| crystal | system | theory | remark | result |
|---|---|---|---|---|
| AlN(10-10) fully covered with Al–NH2 and N–H groups (one adsorbate per top-layer Al or N) | band of the N-C stretch of CH3 bonded to N (mixed with the N-C stretch of CH2 bonded to C and N; C-C stretch of CH3 bonded to C; the highest in wavenumber of 3 such; one mode per cell) at the reacting site after the step N-H* + Hf(NEtMe)4 → N-Hf(NEtMe)3* + HNEtMe, in-plane cell area of 0.9 nm² | rev-vdW-DF2 | the product may have lower forms | average length of the bonds undergoing the stretching vibration 1.457 Å |
| CH3CHCH2(ads) → CH3CHCH(ads) + H(ads) on Si-terminated Mo5Si3(110) | - | rev-vdW-DF2 | this method missed its lab check | activation energy from the adsorbed reactant 0.74 eV; E_a,app (from the gas-phase reactant) -0.65 eV |